formula; case; method; remark; result
the aqueous cleavage of the Si-N bond of Si(NH2)3-NH2 (a cluster model of silicon nitride) by acid hydrolysis with H3O⁺; 3 further explicit waters, etchant at 1 mol/L, an alternative to the lowest path found, associative path; DLPNO-CCSD(T)/CBS//B3LYP-D4 plus ωB97M-V/SMD solvation; "this method missed its lab check; ωB97M-V's Si-N barriers are far below those from measured etch rates"; largest free energy barrier at 25 °C measured from the reactants or any preceding minimum 43.3 kJ/mol
isolated neutral N–As atom pair; projectile: As, target: N at rest, energy: lab frame, scattering: classical, potential: repulsive part, state: lowest found; scalar-relativistic r²SCAN; not checked against measurements; "Sn at 635 eV 404 eV Å²; Sn at 1905 eV 688 eV Å²; Sn at 6349 eV 1060 eV Å²; Sn at 19047 eV 1390 eV Å²"